Computed values

According to ωB97M-V/SMD//B3LYP-D4, the third TS in breaking the Si-Si bond of the silicon model cluster Si(SiH₃)(OH)₂-SiH₃ with OH⁻ ions in water (1 further explicit water, etchant at 1 mol/L, associative path; at this point: H transfer) has an IAO charge on the central Si atom of 1.56 e and an IAO partial charge of the leaving silicon atom of 0.00 e.
According to ωB97M-V/SMD//B3LYP-D4, the fourth transition state in the aqueous cleavage of the Si-Sn bond of SiH2(OH)-SnH3 (a cluster model of SiGeSn) by HF2⁻ (3 further explicit waters, etchant at 1 mol/L, associative path; at this point: H transfer) has an IAO charge on the central Si atom of 1.46 e and an IAO partial charge of the leaving tin atom of -0.18 e.
At the ωB97M-V/SMD//B3LYP-D4 level, the second intermediate in the aqueous cleavage of the Si-Si bond of SiH2F-SiH3 (a cluster model of silicon) by HF2⁻ with NH4⁺ (3 further explicit waters, etchant at 1 mol/L, its parts already together, associative path; at this point: with the bond broken and a new group on the center) shows an IAO charge on the central Si atom of 1.48 e and an IAO partial charge of the leaving silicon atom of -0.29 e.
According to ωB97M-V/SMD//B3LYP-D4, the intermediate in the aqueous cleavage of the Si-Si bond of SiH2-Si on an edge of a ten-atom cage cut from silicon and capped with H, as on a (100) face (a cluster model of silicon) by water (helped by NH3) (3 further explicit waters, etchant at 1 mol/L, direct path with no adduct; at this point: with the bond broken and a new group on the center) has an IAO charge on the central Si atom of 0.86 e, an IAO partial charge of the leaving silicon atom of -0.39 e and a Wiberg bond index of the newly formed Si–O bond of 0.73.